Computed values

Compound, Symmetry, System, Theory, Remark, Result
tetragonal WSi2, "I4/mmm, #139", -, PBEsol with spin–orbit coupling, -, λe-ph 0.08; partial λ of the lowest three phonon branches relative to λ_tot 57 %; Tc 0.00 K; Tc^aniso 0.00 K; renormalized Sommerfeld coefficient γ0(1 + λep) 0.57 mJ/(K² mol of formula units); density of states at the Fermi level for both spins 0.07 per eV per atom
InGaO3, "R-3, #148", -, DFT-r2SCAN, -, "mean linear CTE at 300 K 6.8 ppm/K; average linear thermal expansion coefficient between 300 and 1000 K 8.3 ppm/K; αL (full QHA, 300 K) 7.0 ppm/K; mean Gruneisen coefficient γ(300 K) 1.39; thermal pressure slope αV·KT at 300 K 4.0 MPa/K; relative volume increase due to zero-point motion 0.72 % of volume"
Cs3Ta(O2)4, "I-42m, #121", p-type carriers, r2SCAN with spin–orbit coupling, "The holes are so heavy that they may hop rather than move in bands, which the calculation assumes", peak τ-scaled power factor σS²/τ at 300 K 7.3 ×10¹⁰ W/(m K² s); peak τ-scaled power factor σS²/τ at 600 K 7.1 ×10¹⁰ W/(m K² s); peak τ-scaled power factor σS²/τ at 900 K 6.2 ×10¹⁰ W/(m K² s)
Ir3Sn7, Im-3m, "Sn 3d core level, reference: white tin, in space group 141", DFT-r2SCAN, -, binding energy EB (EF = 0) 485.41 eV; XPS chemical shift 0.51 eV; ΔBE (initial-state contribution) 0.26 eV; screening contribution to the core-level shift 0.25 eV
SiTe2, I-42d, holes, HSE06 with spin–orbit coupling, -, peak τ-scaled power factor σS²/τ at 300 K 7.6 ×10¹⁰ W/(m K² s); peak τ-scaled power factor σS²/τ at 600 K 22 ×10¹⁰ W/(m K² s); peak τ-scaled power factor σS²/τ at 900 K 35 ×10¹⁰ W/(m K² s)
half-Heusler ZrNiGe, -, -, DFT-r2SCAN, -, highest polar LO phonon frequency 279 cm^-1
C10H8AgN3O2, P2/c, electrons, HSE06 with spin–orbit coupling, -, Seebeck coefficient S at T = 300 K and doping concentration 1e+18 cm⁻³ -647 uV/K; Seebeck coefficient S at T = 300 K and doping concentration 1e+19 cm⁻³ -449 uV/K; Seebeck coefficient S at T = 300 K and doping concentration 1e+20 cm⁻³ -255 uV/K; Seebeck coefficient S at T = 300 K and doping concentration 1e+21 cm⁻³ -80 uV/K
Dy4NiGa12, Im-3m, -, DFT-r2SCAN, -, ħω_max 26 meV